- Rh6Mg4InGa (space group I4/mmm): MS1 calculated energy gap 0.00 eV
- Al3CuY2 (space group Cm), (010) surface plane, film 8.9 angstroms in thickness: r2SCAN calculated energy gap 0.00 eV
- Cu2RhTi (space group I4/mmm), (100) surface plane, film 7.1 angstroms in thickness: PBEsol calculated energy gap 0.00 eV
- RhIrCr6 (space group Pm-3): PBEsol+DMFT calculated energy gap 0.00 eV
- Ca2ZrO4 (space group Pbam), (010) surface, 9.8 Å film: HSE06 calculated energy gap 4.75 eV
- WMnAl2O8 (space group Cmmm), (010) surface plane, film 9.7 angstroms in thickness: HSE06 calculated energy gap 1.94 eV
- Al3Ni3Co (space group Imm2), (010) surface plane, film 8.8 angstroms in thickness: PBEsol calculated energy gap 0.00 eV
- Al6Cu2MoNb3 (space group P3m1): HSE06 calculated energy gap 0.00 eV
- RuB (space group Immm), (100) surface plane, film 4.3 angstroms in thickness: PBEsol+DMFT calculated energy gap 0.00 eV
- AuNi4 (space group C2/m): PBEsol+DMFT calculated energy gap 0.00 eV
- Hg4CdS5 (space group Cm), (010) surface plane, film 4.2 angstroms in thickness: LDA calculated energy gap 1.42 eV
- AgSbSe (space group Pnma): HSE06 calculated energy gap 0.62 eV
- AgPtZrMg (space group F-43m), (110) surface plane, film 4.6 angstroms in thickness: LDA calculated energy gap 0.00 eV
- AlHf2B6, (10-10)-oriented film, thickness ≈ 9 Å, indexed as {11-20} in the underlying hexagonal cell, Nb substituted for the outermost Hf: HSEsol+SOC calculated energy gap 0.00 eV
- Ca3Mg6SbP2As3 (space group P31m): LDA calculated energy gap 1.22 eV
- Au3Zr2Mg, (101)-oriented film, film thickness ca. 12 Å, Miller indices {301} in the underlying tetragonal lattice, Cu substitution at the outermost Au positions: HSE06 calculated energy gap 0.00 eV
- RhYGe (space group Pnma), (110) surface plane, film 9.1 angstroms in thickness: LDA calculated energy gap 0.00 eV
- InGa4Al (space group C2/m), (100) surface, 6.8 Å film: HSE06 calculated energy gap 0.00 eV
- YMg2As2 (space group P-3m1), (0001) surface plane, film 13.7 angstroms in thickness: HSEsol calculated energy gap 0.00 eV
- NbTiSb (space group I4mm), (100) surface plane, film 7.0 angstroms in thickness: r2SCAN calculated energy gap 0.00 eV
- Cu5ScY4 (space group P4/mmm): HSE06 calculated energy gap 0.00 eV
- Ti6C2O (space group P42/mnm), (001) surface plane, film 9.2 angstroms in thickness: PBEsol calculated energy gap 0.00 eV
- KCs2I3, (11-20)-oriented film, approximately 10 Å thick, {110} in cubic notation, with sodium replacing the outermost cesium: HSE06 calculated energy gap 3.95 eV
- Ni2Ti3 (space group P4/mmm), (110) surface plane, film 6.3 angstroms in thickness: r2SCAN+rVV10 calculated energy gap 0.00 eV
- W2TaHfSi2 (space group Fmm2), (110) surface plane, film 8.7 angstroms in thickness: HSE06 calculated energy gap 0.00 eV
- GaNi2P, (010)-oriented film, film thickness ~8 Å, plane indexed on the ordered lattice, Sb replacing the outermost P atoms: PBEsol calculated energy gap 0.00 eV
- Hg2SeTe (space group Pmn21), (110) surface plane, film 12.0 angstroms in thickness: r2SCAN (remark: doubtful: the cells may differ in a second way, such as a distortion that only some of them made, so their differences needn't come from the stated change) calculated energy gap 1.36 eV
- Sc4RhAu2Ag (space group R-3m), (10-10) surface, 6.8 Å film: HSE06 calculated energy gap 0.00 eV
- W3VTa2 (space group P4/mmm), (110) surface plane, film 4.5 angstroms in thickness: HSE06 calculated energy gap 0.00 eV
- Bi2SeSCl2 (space group Pmc21): HSE06@PBE calculated energy gap 2.49 eV
- RuFe5Ti3Si3 (space group Imm2): BEEF-vdW calculated energy gap 0.32 eV
- Rh5Ge3, (100) film, about 14 Å thick, with Pt for the outermost Rh: HSE06 calculated energy gap 0.00 eV